DFT results

Task: estimate the PBEsol on HSE06 geometries result for Zn_Hf in HfZrO4 in #7 (polar orthorhombic phase, Hf and Zr in alternate (001) planes, charge -1, spin 1/2, about C1 symmetry, nucleus: Zr with 7 O at 2.01 to 2.28 Å, 2.28 Å from the atom with the most spin) (remark: this charge is never the stable one; the isotropic part lacks core polarization).
Answer: ⁹¹Zr anisotropic hyperfine coupling constant b (A∥ = a + 2b) 0.23 MHz

Q: What does HSE06 on r2SCAN geometries give for an O atom (bonded to 3 In and 1 Zn; 3.42 Å from the defect) at an O vacancy (charge +2; the missing O was bonded to 2 In and 1 Ga; nearest metals Ga at 2.0 Å, In at 2.2 Å, In at 2.5 Å, Ga at 3.3 Å and Zn at 3.6 Å) in a-In–Ga–Zn–O with cation ratio In:Ga:Zn = 2:1:2 (remark: such values missed their lab check; a learned potential made the glass; includes a lasting rearrangement of the glass)?
A: The ¹⁷O quadrupolar coupling constant C_Q is -1.37 MHz.

Task: estimate the r2SCAN on r2SCAN+rVV10 geometries result for a Cl atom (bonded to Nb; Cl-Nb 2.44 Å) of intact adsorbed NbCl5 on clean α-Al2O3(0001) (adsorbed at a surface density of 0.73 × 10¹⁴ per cm²) (remark: at best metastable, as a reacted form is lower; less sure, as electrons probably drifted into a level that the hole pulls down).
Answer: Bader charge on Cl in the core-hole state, including the charge of the hole 0.08 e and increase in the adsorbate's Bader electron population with the core hole (an overestimate of the charge transfer) 0.30

Q: What does rev-vdW-DF2 give for atomic N on Si-terminated tetragonal WSi2(112) with 12.1 N per nm² preadsorbed (slab area 1.24 × 10⁻¹⁴ cm² per cell) (remark: the surface itself rearranges; the layer rearranges into a higher form than its reference, and a lower one may exist; the layer has a lower arrangement that the search missed; may include a further rebuilding of the surface)?
A: The shortest interfacial N–Si bond, adsorbate N to surface Si is 1.70 Å and the shortest interfacial N–W bond, adsorbate N to surface W is 2.25 Å.

Task: estimate the r2SCAN+rVV10 result for HBr/GaSb(110), clean surface (coverage 0.63 per nm², reacted: split into Br (on Ga) and H (on Sb), 1 Br-H bond opened) (remark: this method missed its lab check; other products may be lower).
Answer: reactive chemisorption energy, gas-phase reference (negative = exothermic) -1.08 eV

Q: What does LAK on r2SCAN geometries give for a Zn atom (bonded to 4 O and 1 H; to 4 O without the defect; 1.74 Å from the defect) at an O vacancy with two H 4.1 and 4.2 Å away (charge 0; as two H on metals; the missing O was bonded to 4 In; the metals nearest to the vacant site are In at 2.3 Å, In at 2.6 Å, In at 2.6 Å, In at 2.8 Å and Zn at 3.0 Å) in amorphous In-Zn mixed oxide with a molar In-to-Zn ratio of 1:2 (remark: such values missed their lab check; a learned potential made the glass)?
A: The zinc-67 quadrupolar coupling C_Q is -13.8 MHz.

Q: What does r2SCAN give for an In atom (with a share of the trapped electrons; neighbours O at 2.12, 2.22, 2.30 and 2.40 Å; nearest metal Ga at 2.75 Å; 1.8 Å from the defect) at an O vacancy (charge 0; the missing O was bonded to 1 In, 1 Ga and 1 Zn; nearest metals In at 1.8 Å, Ga at 2.0 Å, Zn at 2.2 Å, In at 3.3 Å and In at 3.5 Å) in a-In–Ga–Zn–O with cation ratio In:Ga:Zn = 2:3:1 (remark: such values missed their lab check, which had only other elements; a learned potential made the glass; includes a lasting rearrangement of the glass)?
A: The indium-115 quadrupolar coupling C_Q is -342 MHz and the electric field gradient asymmetry parameter is 0.35.

Task: estimate the DD-PBE0 on HSE06 geometries result for Ir_Si in α-quartz SiO2 (charge -2, spin 1/2, about C1 symmetry, nucleus: Si with 4 O at 1.58 to 1.64 Å, 3.04 Å from the atom with the most spin) (remark: the isotropic part lacks core polarization).
Answer: isotropic hyperfine interaction with the ²⁹Si nucleus 3.75 MHz and silicon-29 dipolar hyperfine coupling constant (A∥ − A_iso)/2 -0.85 MHz

Q: What does r2SCAN+rVV10 give for a 2-atom W cluster on graphene (lowest flat-lying form)?
A: The shortest W-W distance in the cluster is 2.19 Å, the d_min to surface C is 2.29 Å, the Σq_Bader over the cluster atoms is 0.72 e, the Hirshfeld net spin population N↑ − N↓ of the cluster is 0.0 μ_B and the metal–support adhesion energy of the whole cluster, with the free cluster held in its adsorbed shape (positive if bound) is 1.22 eV.

Task: estimate the harmonic transition-state theory on optB88-vdW//rev-vdW-DF2 result for the splitting of surface-bound CH3OH into surface-bound CH3 and OH on the Si-terminated (210) face of HfSi (b shortest, a longest) (remark: the same calculation in rev-vdW-DF2 missed its lab check on barriers).
Answer: log10(kf/s⁻¹) at 200 °C 2.4, log10(kf/s⁻¹) at 300 °C 4.5, log10(kf/s⁻¹) at 400 °C 6.0, log10 of the reverse rate constant in s⁻¹ at 300 °C, per site at unit coverages -3.6 and log10 of the reactive uptake coefficient per gas-surface collision at T = 300 °C -1.7

Task: estimate the r2SCAN+rVV10 result for the band of the W-Cl stretch of Cl bonded to W (one mode per cell) at the reacting site after the step WCl4* → WCl3* + Cl* (earlier: WCl5 dissociates at its bond to Cl) on bare (0001)-oriented Ru (computational cell 1.0 nm² in area) (remark: such values missed their lab check in r2SCAN+rVV10; the product may have lower forms).
Answer: harmonic vibrational frequency 353 cm-1

Task: estimate the r2SCAN+rVV10 result for the Au_6 cluster on a 1T-PtSe2 monolayer (most favorable stacked or standing-up configuration).
Answer: shortest Au-Au distance in the cluster 2.64 Å, d_min to surface Se 2.53 Å, Σq_Bader over the cluster atoms -0.17 e, Hirshfeld net spin population N↑ − N↓ of the cluster 0.0 μ_B and metal–support adhesion energy of the whole cluster, with the free cluster held in its adsorbed shape (positive if bound) 3.88 eV